Computed values

Task: estimate the PBE+D3(BJ) result for a two-dimensional (2D) nanosheet of In2NCl in Pmn2_1, No. 31 (1L).
Answer: electron affinity χ 4.56 eV

Q: What does PBE+U give for TaVO5 (010) in P2_1/m, No. 11 (film 9.3 angstroms in thickness)?
A: The electron affinity χ is 4.68 eV.

Q: What does GGA-PBEsol give for MgZn2Se3 (010) in Imm2, No. 44 (film 18.3 angstroms in thickness)?
A: The electron affinity χ is 4.16 eV.

Q: What does GGA-PBE give for a neutral S-on-Te antisite defect (next to 3 Sb) in a sheet of GeSb2S2Te2 (28 atoms per supercell) (remark: doubtful)?
A: The electron affinity χ is 5.05 eV.

Q: What does r2SCAN+D4 give for a sheet of Sb2Se3 in Pnma (2 layers)?
A: The electron affinity χ is 4.18 eV.
Experimentally, Sb2Se3 (Pnma) has an electron affinity of 4.15 eV.

Q: What does GGA-PBE give for the (010) surface of SnS in Pnma (6.0 Å film)?
A: The electron affinity χ is 4.19 eV.
When SnS (Pnma) is measured, the electron affinity is 3.65 eV (single crystal, 300 K, XPS and IPES).

Q: What does HSE06 give for PbS (10-10) in P6_3mc, No. 186 (film 7.1 angstroms in thickness)?
A: The electron affinity χ is 3.92 eV.
Experimentally, PbS (Fm-3m) has an electron affinity of 4.6 eV (300 K).

Q: What does HSEsol give for the (11-20) surface of B2AsSb in P3m1 (7.1 Å film)?
A: The electron affinity χ is 4.01 eV.

Task: estimate the WC result for FePtSi2 (001) in P2_1, No. 4 (film 4.7 angstroms in thickness) (remark: doubtful).
Answer: electron affinity χ 4.99 eV

Q: What does HSE06 give for MgCd4S4Te (100) in I-4m2, No. 119 (film 8.6 angstroms in thickness)?
A: The electron affinity χ is 3.81 eV.

Q: What does HSE06@PBE give for a neutral S vacancy (next to 2 Nb and 1 W) in a sheet of NbWReS6 (27-atom cell)?
A: The electron affinity χ is 4.22 eV.

Task: estimate the PBE+D3(BJ) result for Na3As-type Na3P (0001) (film 8.8 angstroms in thickness).
Answer: electron affinity χ 2.19 eV

Q: What does r²SCAN give for Na4IrO4 (001) in I4/m, No. 87 (film 7.1 angstroms in thickness)?
A: The electron affinity χ is 3.22 eV.

Q: What does revPBE give for the (010) surface of Ta2O5 in Pmmn (13.1 Å film)?
A: The electron affinity χ is 4.10 eV.
Measurements on Ta2O5 (phase not stated) find an electron affinity of 3.3 eV.

Q: What does GGA-PBEsol give for AgTaS3 (110) in Cmcm, No. 63 (film 9.7 angstroms in thickness)?
A: The electron affinity χ is 5.17 eV.

Task: estimate the GGA-PBE result for wurtzite BN (11-20) (film 8.9 angstroms in thickness).
Answer: electron affinity χ 2.81 eV
Experiment gives BN (cubic, F-43m) an electron affinity of -0.3 eV.